Calculated properties

When Be2PtS3 in P-4m2 (temperature: 300) is calculated with Boltzmann equation in r²SCAN, the Tr(κ_L)/3 (r2SCAN, T = 300 K) is 50.4 W/m-K, the lowest directional κ_L at 300 K (r2SCAN, phonon BTE) is 13.92 W/m-K, the ratio of maximum to minimum directional lattice thermal conductivity at 300 K from the Boltzmann transport equation with the r2SCAN functional is 4.93, the r2SCAN Boltzmann-equation mean phonon linewidth relative to frequency at 300 K is 0.33 % and the r2SCAN BTE coherent share of κ_lat at 300 K is 0.20 %.
We ran DFT-HSE06 on GeB2O5 in P2_1/c and found that its volume is 9.2 Å3/atom.